First-principles data

| Crystal | Space group | System | Functional | Remark | E_f [eV atom⁻¹] |
|---|---|---|---|---|---|
| KNaPtAs2 | Cmcm | - | HSE | - | -0.6 |
| LuLi5 | C2/m | - | SOGGA | - | 0.1 |
| Ni2Fe2Co2Pd | Pm | - | HSE | doubtful: it includes the strain energy of another functional's geometry | -0.1 |
| Fe-Al compound Fe₃Al₂ | Fdd2, No. 43 | - | HSE | doubtful: it includes the strain energy of another functional's geometry | -0.1 |
| Ru2GeSi | Fm-3m | - | TM | doubtful: it includes the strain energy of another functional's geometry | -0.6 |
| Zr-Ti-Pd-Au compound ZrTi₃PdAu | I4/mmm, No. 139 | - | r²SCAN+SOC | - | -0.4 |
| Fe-Cu-Al compound Fe₂CuAl₃ | P4/mmm, No. 123 | - | LDA | doubtful: it includes the strain energy of another functional's geometry | -0.4 |
| ordered HfS₀.₅Se₁.₅ | P2/m, No. 10 | sheet, 1-layer slab | rVV10 | - | -1.3 |